compound, symmetry, method, remark, result
monoclinic FeTi4S8, C2/m, r²SCAN, -, "volume dependence of the magnetic moment, ∂ln m/∂ln V 1.56; hydrostatic bulk modulus 59.2 GPa"
hexagonal Fe4Ni3, P6/mmm, r2SCAN with spin–orbit coupling, -, orbital moment of Ni for c-axis magnetisation 0.036 μ_B; m_orb(Ni) for M ∥ a 0.047 μ_B
monoclinic Ca2Rh2Ge, C2/c, r²SCAN, "metallic, and in good metals electrons carry most of the heat", ratio of bulk modulus to shear modulus 2.52; longitudinal speed of sound 4.62 km s⁻¹; S-wave velocity VS 2.35 km s⁻¹; mean sound velocity vm 2.63 km s⁻¹; Debye temperature TD 287 K; amorphous limit of the lattice thermal conductivity 0.69 W/(m·K)
monoclinic CuMn2O5, Cc, r2SCAN+U, -, local magnetic moment on Cu -0.70 μ_B
La4NS3, Cmmm, r²SCAN, -, 3p orbital population per S atom (occupied states) 4.5; DOS-weighted average of E − EF over occupied S 3p states -4.45 eV
tetragonal Sr2CuTe2F2, P-4m2, r²SCAN, -, abs(CQ) for Cu 13.3 MHz; highest nuclear quadrupole resonance frequency of copper 6.64 MHz; tellurium electric field gradient (Vzz) -18.3 ×10²¹ V/m²; asymmetry parameter of the electric field gradient at Te 0.63
monoclinic BaCoTe2O8, C2/m, r2SCAN+U, -, maximum local spin magnetic moment μ_spin within a sphere 2.58 μ_B
tetragonal Mg3Ag4Zn4, I4/mmm, r²SCAN, -, worst-axis resistivity scaling figure of merit ρ0 × λ 13.1 ×10⁻¹⁶ Ω m²
La4Rh3Zn, Pmm2, r²SCAN, -, average interband ε₂ between 800 and 2500 nm 34
Mg3Pt2Hg, P4/mmm, r²SCAN, -, absorptive part of the interband relative permittivity at 0.5 eV 92; absorptive part of the interband relative permittivity at 0.75 eV 37; absorptive part of the interband relative permittivity at 1 eV 27; absorptive part of the interband relative permittivity at 1.25 eV 27; absorptive part of the interband relative permittivity at 1.5 eV 17; absorptive part of the interband relative permittivity at 2 eV 13
orthorhombic K2Pd3S4, Fddd, r²SCAN, -, elastic constant C11 58.1 GPa; elastic constant C12 39.2 GPa; elastic constant C13 15.5 GPa; elastic constant C22 55.2 GPa; elastic constant C23 12.7 GPa; elastic constant C33 31.1 GPa
Ho5Re2O12, C2/m, r²SCAN, -, G 84.1 GPa; tensile modulus 219 GPa; transverse contraction ratio 0.30; ρ 9.44 g/cm³; hydrostatic bulk modulus 186 GPa; A^U 0.44